| Formula | System | Method | CQ(⁶⁹Ga) [MHz] | N↑ − N↓ in the atom's Voronoi cell [electrons] |
|---|---|---|---|---|
| gallium nitride | P–Be defect pair (P_N–Be_Ga), charge 0, spin 1/2, about Cs symmetry, nucleus: Ga with 3 N at 1.92 to 1.93 Å and 1 P at 2.25 Å, 2.25 Å from the atom with the most spin | r2SCAN on HSE06 geometries | 8.54 | 0.009 |